DFT results

DFT-PBEsol run on Zn6S2Te3Se (space group P1) finished: atomic volume = 24 Å^3/atom
PET-OMAD-S (machine-learned potential) run on Cu2 Rh5 (space group Immm), +2.4% strain applied along the [001] axis finished: atomic volume = 13 Å^3/atom